Simulation summary

Task: estimate the r2SCAN+rVV10+SOC result for Au on Se's site in free-standing monolayer 2H-WSe2 (remark: such values missed their lab check).
Answer: transition level ε(0/+) measured from the VBM 0.35 eV, transition level ε(0/+) measured down from the CBM 1.07 eV, (+1/0) transition level referenced to vacuum -4.74 eV, transition level ε(-/0) measured from the VBM 1.28 eV, transition level ε(-/0) measured down from the CBM 0.13 eV and (0/-1) transition level referenced to vacuum -3.81 eV

Task: estimate the r2SCAN+rVV10 result for free-standing puckered SnSe ML with Sb at one Sn site (remark: such values missed their lab check).
Answer: transition level ε(-/+) measured from the VBM 0.89 eV, transition level ε(-/+) measured down from the CBM 0.50 eV and (+1/-1) transition level referenced to vacuum -3.76 eV

Task: estimate the HSE06 result for interstitial Cr in B-Ta2O5 (space group C2/c) (remark: a lower state may be missing; less sure for a partly filled d or f shell; the host's gap is unsure; this method missed its lab check).
Answer: transition level ε(0/2+) measured from the VBM 4.33 eV and transition level ε(0/2+) measured down from the CBM 0.43 eV

Q: What does r2SCAN with HSE06 band edges + a polaron self-interaction correction give for a Sr-on-Ti substitution (Sr_Ti) in rutile (TiO2) (remark: a charge may not be stable; the host's gap is unsure; the carriers probably lie mostly on the host's atoms)?
A: The transition level ε(-/0) measured from the VBM is 0.10 eV, the transition level ε(-/0) measured down from the CBM is 3.27 eV, the transition level ε(2-/-) measured from the VBM is 0.28 eV and the transition level ε(2-/-) measured down from the CBM is 3.10 eV.

Q: What does HSE06 give for a P-on-O substitution (P_O) in corundum-type Ga2O3 (remark: a charge may not be stable; the host's gap may be too narrow; not checked against measurements)?
A: The transition level ε(4+/5+) measured from the VBM is 2.44 eV, the transition level ε(4+/5+) measured down from the CBM is 2.20 eV, the transition level ε(3+/4+) measured from the VBM is 2.56 eV and the transition level ε(3+/4+) measured down from the CBM is 2.08 eV.

Task: estimate the DD-RSH-CAM result for a Pt-on-Zr substitution (Pt_Zr) in ZrO2 (space group Pca21) (remark: spin-orbit coupling matters here, and is left out; less sure for a partly filled d or f shell; the carriers may be the host's own; a charge may not be stable).
Answer: transition level ε(+/2+) measured from the VBM 1.04 eV and transition level ε(+/2+) measured down from the CBM 5.43 eV

Q: What does r2SCAN with HSE06 band edges give for a Ge-on-Mg substitution (Ge_Mg) in rock-salt MgO (remark: the host's gap may be too narrow)?
A: The transition level ε(0/2+) measured from the VBM is 4.01 eV and the transition level ε(0/2+) measured down from the CBM is 2.52 eV.

Q: What does DD-r2SCAN give for an O monovacancy (V_O) in baddeleyite-type HfO2 (O site type: 4 × Hf at mean 2.20 Å, spin polarization 0 μB at q = 0 and 1 μB at q = -1)?
A: The transition level ε(-/0) measured from the VBM is 5.82 eV and the transition level ε(-/0) measured down from the CBM is 0.76 eV.

Q: What does r²SCAN give for a Si monovacancy (V_Si) in alpha-quartz SiO2 (space group P3221) (spin magnetic moments of 1 and 0 μB in charge states -3 and -4, respectively, metastable in charge state -4) (remark: an unsure charge correction; this method missed its lab check)?
A: The transition level ε(4-/3-) measured from the VBM is 4.74 eV and the transition level ε(4-/3-) measured down from the CBM is 1.86 eV.

Q: What does DD-r2SCAN give for S on N's site in wurtzite AlN (space group P63mc) (in its lowest form at each charge) (remark: not checked against measurements)?
A: The transition level ε(0/+) measured from the VBM is 5.84 eV, the pressure dependence of the (+1/0) level above EV, d(ET − EV)/dP is 14 meV/GPa and the rate of change with pressure of EC − ET for the (+1/0) level is 30 meV/GPa.

Q: What does HSE06 give for an In-on-Mg substitution (In_Mg) in normal spinel MgAl2O4 (remark: the host's gap may be too narrow; this method missed its lab check)?
A: The transition level ε(0/+) measured from the VBM is 5.86 eV, the transition level ε(0/+) measured down from the CBM is 1.32 eV, the transition level ε(-/0) measured from the VBM is 6.45 eV and the transition level ε(-/0) measured down from the CBM is 0.74 eV.

Task: estimate the HSE06 result for N on O's site in amorphous In-Ga-Zn oxide (In:Ga:Zn = 10:1:1) (mean over sites) (remark: a learned potential made the glass; not checked against measurements, and a related check on crystals missed).
Answer: transition level ε(-/+) measured from the VBM 1.66 eV